Computed values

Crystal & Space group & Functional & Result \\
\hline
Ti3VN4 & Pm-3m, No. 221 & r2SCAN & Bader partial charge averaged over Ti sites 1.87 e; Bader partial charge averaged over V sites 1.59 e; Bader partial charge averaged over N sites -1.80 e \\
YZnGe2 & I4/mmm, No. 139 & r2SCAN & 4p orbital population per Ge atom (occupied states) 3.0; mean energy of the filled germanium 4p states measured from the Fermi level -2.62 eV \\
MgHfZn2 & P4/mmm, No. 123 & r2SCAN & shortest Mg–Zn bond length 2.81 angstrom; shortest Hf–Zn bond length 2.87 angstrom \\
RbAu3Tl4 & P4/mmm, No. 123 & r2SCAN & Au 5d PDOS at E_F (states/eV/Au atom) 0.074; Tl 6s PDOS at E_F (states/eV/Tl atom) 0.090; Tl 6p PDOS at E_F (states/eV/Tl atom) 0.51 \\
Cs5PdO2Se & P4/mmm, No. 123 & HSE06 & theoretical E_g 0.00 eV \\
AgCN4H4 & P-1 & r²SCAN with spin–orbit coupling & spin-splitting energy ΔE (VB) 0.00 meV; α (VB spin splitting) 0.00 eV Å; energy separation of the spin-split conduction bands 0.00 meV; CB spin-splitting coefficient α 0.00 eV Å \\
HfFe4Ag & F-43m & r2SCAN & local magnetic moment on Hf -0.56 μ_B; local magnetic moment on Fe 2.62 μ_B \\
YCo2NiB & P4/mmm, No. 123 & r2SCAN & reflectance at a wavelength of 450 nm 45 %; reflectance at a wavelength of 550 nm 49 %; reflectance at a wavelength of 633 nm 51 %; reflectance at a wavelength of 650 nm 54 % \\